Crystal  Symmetry  Case  Method  Longitudinal elastic constant supplied to AMSET [GPa]
ZnSeO₃·H₂O  P2₁/c, #14  -  strained cells' stresses (r2SCAN)  47
BaSiP2  C2/c  temperature: 600, bands: hse06, carriers: holes, doping: 19  strained cells' stresses (r2SCAN+rVV10)  106
CuCd2GaTe4  I-4  temperature: 300, bands: hse06, carriers: holes, doping: 19  strained cells' stresses (r2SCAN+rVV10)  75
MgZnS2  P-4m2  -  strained cells' stresses (r2SCAN)  104